W3Au electrode on amorphous Al2O3 by DFT-r2SCAN (remark: a learned potential made the glass; this method failed a lab check: effective work function on HfO₂) => effective work function of the metal on the dielectric 4.46 eV
tetragonal ThOTe(001) with a cubic CdTe(100) overlayer by r2SCAN+rVV10 with HSE06 band edges => valence-band offset (CdTe minus ThOTe) 0.556 eV, conduction-band offset (CdTe minus ThOTe) 1.31 eV
anti-ThCr2Si2-type Gd2BiO2(101) deposited on cubic Y2O3(110) by r2SCAN+rVV10 => shortest interatomic distance across the interface 2.15 Å, dipole potential step across the interface 0.292 eV
Sc3Si5 on Ge(111) by r2SCAN with HSE06 band edges => Schottky barrier height for electrons 0.251 eV, Schottky barrier height for holes 0.402 eV
Ba0.5Pb0.5Zr0.5Hf0.5O3/SrHfO3 heterojunction, coherently strained to (001)-oriented PbHfO3 by a dielectric-dependent hybrid + spin-orbit coupling (remark: this method failed a lab check: barrier for electrons) => conduction-band offset (SrHfO3 minus Ba0.5Pb0.5Zr0.5Hf0.5O3) 1.24 eV
tetragonal MoO2(101) contact to rhombohedral Al4C3(0001) by r2SCAN+rVV10 with HSE06 band edges (remark: this method failed a lab check: a barrier's change between two metals on one substrate) => Schottky barrier height for electrons 1.32 eV, Schottky barrier height for holes 0.823 eV
Sc(0001)/monolayer HfS2 by r2SCAN+rVV10 (remark: the sheet didn't stay whole) => unrelaxed W_sep 2.53 J m⁻², interlayer distance 1.99 Å, contact work function 3.62 eV, vacuum level shift on adding the 2D layer 1.48 eV
CoSi2(111)/monolayer MoTe2 by r2SCAN+rVV10 => unrelaxed W_sep 0.405 J m⁻², interlayer distance 3.21 Å, contact work function 5.28 eV, vacuum level shift on adding the 2D layer -0.451 eV
bcc Na(100) deposited on cubic FeCo(110) by r2SCAN+rVV10 => W_sep 1.41 J m⁻², shortest interatomic distance across the interface 2.82 Å, work function of Na minus that of FeCo -2.36 eV
orthorhombic KAs(001) with a chalcopyrite AgAlTe2(101) overlayer by r2SCAN+rVV10 with HSE06 band edges => valence-band offset (AgAlTe2 minus KAs) -0.953 eV, conduction-band offset (AgAlTe2 minus KAs) -0.337 eV
P-421m BaTe3(001) on Pm-3m PbTiO3(100) by r2SCAN+rVV10 with HSE06 band edges => valence-band offset (BaTe3 minus PbTiO3) -0.557 eV, conduction-band offset (BaTe3 minus PbTiO3) -1.88 eV
cubic TaC(100) deposited on tetragonal BaCu2O2(112) by r2SCAN+rVV10 (remark: this method failed a lab check: work of separation) => W_sep 1.66 J m⁻²
tetragonal Ti5Se4(110) deposited on orthorhombic Al2TiO5(011) by r2SCAN+rVV10 (remark: this method failed a lab check: work of separation) => W_sep 0.790 J m⁻²
P63mc CdSe(10-10) on P4/nbm BaAl2Te4(100) by r2SCAN+rVV10 => W_sep 0.269 J m⁻², shortest interatomic distance across the interface 3.01 Å, dipole potential step across the interface 0.421 eV
GaS/In2Se3-tet heterobilayer by r2SCAN+rVV10 => E_b 12.0 meV/Å², interlayer distance 3.48 Å, interlayer dipole step -0.0360 eV
P63/mmc Re(10-10) on F-43m GaN(100) by r2SCAN+rVV10 (remark: this method failed a lab check: work of separation) => W_sep 5.22 J m⁻²